Simulation summary

According to r²SCAN+rVV10, PaOBrF<sub>2</sub> [Pnma] has a net magnetic moment of 0.00 μB/atom.
At the r²SCAN+rVV10 level, NaInSe<sub>2</sub> [R-3m] shows a density of 5.20 g/cm³ and a cohesive energy of 3.30 eV/atom.
According to r²SCAN+rVV10, RaBaTe<sub>2</sub> [R-3m] has a density of 5.70 g/cm³, an energy above competing phases of 2 meV/atom and a cohesive energy of 4.28 eV/atom.
At the hybrid DFT (HSE06) level, Sc<sub>2</sub>O<sub>2</sub>(SO<sub>4</sub>) [C2/c] shows a calculated band gap of 5.67 eV.